* tetragonal ordered Hf<sub>0.5</sub>Zr<sub>0.5</sub>In<sub>0.5</sub>Al<sub>0.5</sub> (P4mm, No. 99): HSEsol D(E) averaged from about 0.2 eV below to about 0.2 eV above E<sub>F</sub> 0.525 states/eV per atom, ⟨v<sub>F</sub>⟩ 5.135 10⁵ m/s